Calculated properties

We ran PBEsol on MoReS6 (P4/m) (at 2 GPa) and found that its volume per atom is 19.9 Å3/atom.
We ran PBEsol on Hf2ZrV2S10 (R3m, No. 160) and found that its enthalpy of formation is -1.01 eV atom⁻¹.
When NbNF (Pmn21) is calculated with r²SCAN, the lattice constant a is 2.988 angstrom, the b is 5.340 angstrom, the theoretical density is 5.461 g/cm³ and the mean NN distance is 1.982 angstrom.
We ran LDA on Ge5C3 (P3m1, No. 156) (under an applied pressure of 8 GPa) and found that its density of states within about 0.2 eV of the Fermi energy is 0.297 states/eV per atom.
When Ba2HfTe4 (I4/mmm) is calculated with PET-OMat-S (machine-learned potential), the enthalpy of formation is -1.28 eV atom⁻¹.
When NaCd (Pmmn, No. 59) (uniaxial strain ∥ [100]: +2.4%) is calculated with r²SCAN, the calculated band gap Eg is 0.00 eV.
We ran LDA on AuGaSSe (P3m1) (on the lattice of AuAlSSe) and found that its calculated band gap Eg is 0.00 eV.
When CaF2-type cobalt disilicide (biaxially strained by +0.8% in the (001) plane) is calculated with rev-vdW-DF2, the calculated band gap Eg is 0.00 eV.
When an ultrathin sheet of dibismuth tritelluride (uniaxially strained by +1% along a shortest lattice vector) is calculated with RPBE+D3, the calculated minimum direct band gap is 1.244 eV.
We ran optB88-vdW on LaIBr (P-3m1, No. 164) (P-3m1-ordered, unlike-pair fraction 10%) (remark: doubtful: it includes the strain energy of another functional's geometry) and found that its ΔE vs. P-6m2 order is -1.492 meV per atom.
When an ultrathin sheet of WCrO6 is calculated with PBE+U, the calculated minimum direct band gap is 1.459 eV.
We ran LDA on FeNi (P4/mmm, No. 123) (in the unit cell of FePt) and found that its calculated band gap Eg is 0.00 eV.
When strontium zirconium oxide (Amm2, No. 38) is calculated with CHGNet 0.3.0 (machine-learned potential), the min. optical phonon freq. at Γ (imag. as negative) is -90.65 1/cm.
When Sr2Hf2SiCl5 (Immm, No. 71) (biaxially strained by -0.5% in the (010) plane) is calculated with PBEsol, the maximum first-shell bond length around silicon is 2.533 angstrom and the out-of-plane strain ε⊥ for the (010) orientation is 0.350 %.
We ran PBEsol on MnRu3 (R-3m, No. 166) (remark: not the ground state) and found that its theoretical density is 11.05 g/cm³, its mean NN distance is 2.585 angstrom, its lattice constant a is 8.425 angstrom, its lattice parameter c is 2.628 angstrom and its avg. NN distance at the Ru site (8 neighbors) is 2.596 angstrom.
We ran SevenNet-0 (machine-learned potential) on Ag2IBr (P4/mmm, No. 123) and found that its volume per atom is 25.5 Å3/atom.